Computed values

| Crystal | Space group | Theory | Directionally averaged hole effective mass (harmonic mean) [m_0] |
|---|---|---|---|
| RbKC2 | Pnma | r²SCAN+D3(BJ)-ATM | 2.294 |